pristine W(110), reaction Hf(NMe2)4 → C8H23HfN4* + H* (by C-H scission; Hf(NMe2)4 = tetrakis(dimethylamido)hafnium) at a full inhibitor layer of (dimethylamino)dimethyl(3,3,3-trifluoropropyl)silane (bound by SiMe2(C2H4CF3)(NMe2) → SiC6H13NF3* + CH3*; 1.3 per nm²), surface cell area 1.48 nm² by r2SCAN+rVV10 (remark: an unconfirmed saddle; the inhibitors move aside, over an unknown barrier) → qB(reacting W, TS) from Bader charge analysis 0.11 e, qB(reacting C, TS) from Bader charge analysis 0.54 e, qB(reacting H, TS) from Bader charge analysis -0.35 e